Simulation summary

## B2BeIr5Mg2 (P4/mbm)
r²SCAN results
permittivity at 633 nm (ε1): -1.3
permittivity at 633 nm (ε2): 12

## In8Ni3Pd2 (Cmmm)
r²SCAN results
permittivity at 633 nm (ε1): -1.7
permittivity at 633 nm (ε2): 12

## AsLa5S4 (I4/mmm)
r2SCAN+rVV10 results
permittivity at 633 nm (ε1): -0.10
permittivity at 633 nm (ε2): 2.5

## CaLa4Te5 (I4/m)
r2SCAN+rVV10 results
permittivity at 633 nm (ε1): 0.84
permittivity at 633 nm (ε2): 3.5

## CuPt2Ti2 (P4/mbm)
r²SCAN results
permittivity at 633 nm (ε1): 0.35
permittivity at 633 nm (ε2): 22

## RhPt5Cu2 (Pbam)
r²SCAN results
permittivity at 633 nm (ε1): -20
permittivity at 633 nm (ε2): 22

## Au3Cd (I4/mmm)
r²SCAN results
permittivity at 633 nm (ε1): -13
permittivity at 633 nm (ε2): 4.8

## LaNiIr2Al4 (R-3m)
r²SCAN results
permittivity at 633 nm (ε1): -3.6
permittivity at 633 nm (ε2): 16

## AuCa5Ga2 (I4/mcm)
r²SCAN results
permittivity at 633 nm (ε1): -5.4
permittivity at 633 nm (ε2): 14

## CaCu5Y4 (P4/mmm)
r²SCAN results
permittivity at 633 nm (ε1): -3.6
permittivity at 633 nm (ε2): 5.1

## Mg5Ni9P7 (P-6)
r²SCAN results
permittivity at 633 nm (ε1): -0.24
permittivity at 633 nm (ε2): 12

## La4BiSb2N2 (C2/m)
r2SCAN+rVV10 results
permittivity at 633 nm (ε1): 12
permittivity at 633 nm (ε2): 16